Calculated properties

crystal & space group & system & method & result \\
\hline
Ba$_{14}$LiNa$_{14}$N$_{6}$ & Fm$\bar{3}$m & (110) surface, terminated by 2 Ba, with half a layer of Na and 2 Ba beneath & r2SCAN & mean in-plane tensile surface stress 0.1 N/m \\
InScY$_{2}$S$_{6}$ & R3 & Mn on the Sc site (Mn$_{Sc}$) & r2SCAN with HSE06 band edges & unpaired electron count at charge +3 3; unpaired electron count at charge +1 3; unpaired electron count at charge 0 4; unpaired electron count at charge -1 5 \\
Bi3ScS6 & R-3 & (14-50) surface, ending in 3 S over Bi2S & r2SCAN+rVV10 & surface energy γ 0.59 J m-2 \\
HfTaSn & I4/mmm & (101) surface, ending in half a plane of Ta over Sn & r2SCAN & surface energy γ 2.19 J m-2 \\